First-principles data

Compound, Symmetry, Method, Volumetric mass density [g/cm³], ⟨dNN⟩ [Å], Unit-cell parameter a [Å], Unit-cell edge length b [Å], Lattice parameter c [Å], Average distance from the Sb site to its 2 nearest neighbors [Å]
PdSb₄, #68, DFT (r2SCAN), 7.792, 2.768, 6.357, 12.08, 6.589, 2.884